Task: estimate the PBEsol result for skutterudite cobalt triphosphide (ε_biax = -0.75% in the (111) plane) (remark: doubtful).
Answer: density of states within about 0.4 eV of the Fermi energy 0.057 states/eV per atom